Relaxed structures from a DFT study of Al on Ti's site next to Y on Ti's site in TiO2 (I41/amd)

They can include metastable forms, forms that only their symmetry keeps from distorting, and reference structures, such as a clean host or a free molecule. Many lattices were held, and may come from another functional. Learned potentials proposed many of the starting structures, and made any amorphous part.

A supercell with the defect (1 Al, 108 O, 52 Ti and 1 Y atoms, charge -1, net moment 1 μB), relaxed in HSE06:
162
Lattice="-3.7775 7.5551 9.5809 -7.5551 3.7775 -9.5809 -13.2214 -1.8888 4.7904" pbc="T T T"
O -15.091 2.833 -6.414
O -11.307 2.82 -6.424
O -7.553 2.959 -6.385
Ti -13.198 2.834 -6.017
Ti -9.415 2.846 -5.99
Ti -5.695 2.847 -5.989
O -13.199 4.709 -5.576
O -9.487 4.731 -5.56
O -17.025 2.828 -4.006
O -13.216 2.836 -4.013
O -9.444 2.845 -4.003
O -5.67 2.84 -4.008
O -9.425 6.61 -4.015
Ti -16.995 4.707 -3.589
Ti -13.223 4.71 -3.597
Ti -9.44 4.727 -3.59
O -15.1 4.721 -3.174
O -7.553 4.739 -3.176
O -11.331 4.732 -3.138
O -13.367 8.492 -1.743
O -9.286 8.493 -1.739
O -17.017 0.934 -1.632
O -13.232 0.943 -1.621
O -9.447 0.942 -1.613
O -5.668 0.954 -1.619
O -1.897 0.97 -1.611
O -20.769 4.719 -1.576
O -16.979 4.703 -1.61
O -13.218 4.687 -1.608
O -9.44 4.698 -1.604
O -5.663 4.719 -1.617
Ti -15.128 0.938 -1.218
Ti -11.345 0.917 -1.218
Ti -7.556 0.946 -1.201
Ti -3.774 0.945 -1.196
Ti -18.869 4.727 -1.195
Ti -15.103 4.715 -1.187
Ti -11.333 4.658 -1.175
Ti -7.554 4.724 -1.197
Y -11.328 8.53 -1.137
O -18.851 2.843 -0.773
O -15.122 2.82 -0.769
O -7.548 2.834 -0.778
O -3.786 2.839 -0.774
O -18.865 6.619 -0.803
O -15.129 6.603 -0.785
O -7.52 6.606 -0.789
O -11.335 2.789 -0.741
O -11.334 6.446 -0.596
O -11.336 10.565 -0.54
O -15.084 8.502 0.749
O -15.11 0.932 0.782
O -11.346 0.884 0.79
O -7.547 0.94 0.774
O -3.749 0.949 0.78
O -18.84 4.723 0.778
O -15.06 4.716 0.785
O -7.59 4.723 0.784
O -11.337 4.591 0.906
Ti -22.656 6.604 1.144
Ti -18.873 2.844 1.195
Ti -15.1 2.816 1.202
Ti -7.559 2.825 1.195
Ti -3.777 2.836 1.198
Ti -18.87 6.623 1.157
Ti -15.103 6.619 1.18
Ti -7.557 6.622 1.184
O -11.331 8.539 1.206
Ti -15.029 10.382 1.192
Ti -11.338 2.711 1.259
Ti -11.333 6.379 1.308
Al -11.331 10.564 1.316
O -20.69 6.621 1.528
O -16.991 2.829 1.619
O -13.231 2.769 1.644
O -9.442 2.766 1.628
O -5.671 2.826 1.601
O -16.948 6.617 1.605
O -13.196 6.649 1.63
O -9.462 6.646 1.619
O -13.187 10.381 1.603
O -18.84 6.619 3.144
O -11.322 -0.929 3.182
O -15.117 2.831 3.189
O -11.334 2.792 3.208
O -7.552 2.811 3.17
O -3.791 2.838 3.177
O -15.091 6.626 3.178
O -7.565 6.636 3.163
O -11.328 6.506 3.263
Ti -20.711 6.618 3.549
Ti -9.431 -0.952 3.583
Ti -17.003 2.836 3.599
Ti -13.241 2.831 3.628
Ti -9.433 2.818 3.601
Ti -5.669 2.828 3.582
Ti -1.895 2.838 3.584
Ti -16.97 6.619 3.584
Ti -13.224 6.628 3.626
Ti -9.44 6.634 3.619
Ti -5.679 6.62 3.582
Ti -13.224 -0.931 3.658
O -9.41 0.929 4.017
O -16.988 4.729 4.005
O -13.245 4.728 4.007
O -9.419 4.711 3.988
O -5.708 4.722 3.954
O -20.747 8.502 4
O -16.983 8.506 4.006
O -13.18 8.515 4.015
O -9.474 8.513 4.007
O -13.23 0.962 4.061
O -5.683 2.822 5.546
O -20.791 6.61 5.541
O -5.698 6.618 5.543
O -17.018 2.843 5.569
O -9.466 2.82 5.562
O -13.233 2.873 5.585
O -17.006 6.619 5.563
O -13.246 6.634 5.574
O -9.457 6.628 5.56
O -13.217 -0.845 5.717
Ti -9.439 4.711 5.945
Ti -5.661 4.719 5.928
Ti -13.214 0.94 6.039
Ti -17.005 4.731 5.98
Ti -13.217 4.719 5.981
Ti -20.853 8.492 5.987
Ti -17.033 8.508 5.985
Ti -13.224 8.513 5.996
Ti -9.441 8.513 5.994
O -3.776 4.734 6.209
O -7.625 4.722 6.32
O -15.125 0.994 6.425
O -11.311 0.992 6.429
O -18.903 4.738 6.388
O -15.128 4.743 6.4
O -11.358 4.748 6.389
O -22.695 8.487 6.391
O -18.896 8.504 6.403
O -15.115 8.508 6.411
O -11.336 8.51 6.409
O -7.557 8.5 6.405
O -9.47 4.727 7.933
O -17.016 4.716 7.957
O -13.229 4.732 7.963
Ti -7.605 4.729 8.342
Ti -15.119 4.73 8.357
Ti -11.344 4.741 8.36
O -15.09 2.835 8.752
O -18.885 6.619 8.794
O -15.128 6.602 8.789
O -11.333 6.62 8.787
O -7.568 6.618 8.788
O -15.084 4.721 10.34
O -11.286 4.739 10.337
Ti -18.874 6.613 10.789
Ti -15.107 6.568 10.804
Ti -11.298 6.608 10.779
O -17.002 6.557 11.235
O -13.211 6.591 11.2
O -9.425 6.619 11.192
